HfP2S6 in P4_2/m / r2SCAN shifted to the HSE06 gap / static refractive index n(0) 2.41 / electronic part of the relative permittivity (εel) 5.79 / RI at 589 nm 2.56 / birefringence in the long-wavelength limit 0.213 / 589 nm birefringence 0.245 / V-number 11
Tl2Ag3(PO4)3 in C2/c / r2SCAN shifted to the HSE06 gap / static refractive index n(0) 1.90 / electronic part of the relative permittivity (εel) 3.59 / RI at 589 nm 1.95 / birefringence in the long-wavelength limit 0.041 / 589 nm birefringence 0.051 / direct absorption onset at α = 1 μm⁻¹ 3.02 eV
TiPtSi in F-43m / r2SCAN shifted to the HSE06 gap / static refractive index n(0) 3.81 / electronic part of the relative permittivity (εel) 14.5 / RI at 589 nm 4.57 / direct absorption onset at α = 1 μm⁻¹ 2.66 eV / theoretical absorption threshold measured from the band-gap energy 0.99 eV / direct absorption onset at α = 10 μm⁻¹ 2.73 eV
Hg2SiTe4 in I-42m / r2SCAN shifted to the HSE06 gap+SOC / static refractive index n(0) 3.14 / electronic part of the relative permittivity (εel) 9.87 / RI at 589 nm 3.80 / birefringence in the long-wavelength limit 0.061 / 589 nm birefringence 0.034 / direct absorption onset at α = 1 μm⁻¹ 1.34 eV
Cm2Zr2O7 in Fd-3m / r2SCAN shifted to the HSE06 gap / static refractive index n(0) 2.08 / electronic part of the relative permittivity (εel) 4.33 / RI at 589 nm 2.12 / V-number 38 / direct absorption onset at α = 1 μm⁻¹ 4.64 eV / theoretical absorption threshold measured from the band-gap energy 0.57 eV
CsSrAsSe4 in P21/m / r2SCAN+rVV10 shifted to the HSE06 gap / static refractive index n(0) 2.26 / electronic part of the relative permittivity (εel) 5.12 / RI at 589 nm 2.50 / birefringence in the long-wavelength limit 0.120 / 589 nm birefringence 0.367 / direct absorption onset at α = 1 μm⁻¹ 2.27 eV
Hf3Ni3As4 in I-43d / r2SCAN shifted to the HSE06 gap / static refractive index n(0) 4.64 / electronic part of the relative permittivity (εel) 21.5 / RI at 589 nm 5.18 / direct absorption onset at α = 1 μm⁻¹ 1.41 eV / theoretical absorption threshold measured from the band-gap energy 0.17 eV / direct absorption onset at α = 10 μm⁻¹ 1.65 eV
β-potassium carbonate / r2SCAN shifted to the HSE06 gap / static refractive index n(0) 1.53 / electronic part of the relative permittivity (εel) 2.34 / RI at 589 nm 1.54 / birefringence in the long-wavelength limit 0.111 / 589 nm birefringence 0.118 / V-number 67 [experiment: K2CO3 (monoclinic): refractive index = 1.531 (at 589 nm, single index listed)]
C7H14ClNO6 in P-1 / r2SCAN+rVV10 shifted to the HSE06 gap / static refractive index n(0) 1.59 / electronic part of the relative permittivity (εel) 2.52 / RI at 589 nm 1.60 / birefringence in the long-wavelength limit 0.097 / 589 nm birefringence 0.103 / V-number 60
Cs2P2S6 in Immm / r2SCAN+rVV10 shifted to the HSE06 gap / static refractive index n(0) 2.03 / electronic part of the relative permittivity (εel) 4.10 / RI at 589 nm 2.10 / birefringence in the long-wavelength limit 0.183 / 589 nm birefringence 0.221 / V-number 16
CsAgPu2S4 in Cmcm / r2SCAN+rVV10 shifted to the HSE06 gap / static refractive index n(0) 2.51 / electronic part of the relative permittivity (εel) 6.31 / RI at 589 nm 2.76 / birefringence in the long-wavelength limit 0.074 / 589 nm birefringence 0.731 / direct absorption onset at α = 1 μm⁻¹ 1.57 eV
KErSnCl6 in P312 / r2SCAN+rVV10 shifted to the HSE06 gap / static refractive index n(0) 1.81 / electronic part of the relative permittivity (εel) 3.26 / RI at 589 nm 1.85 / birefringence in the long-wavelength limit 0.061 / 589 nm birefringence 0.070 / V-number 23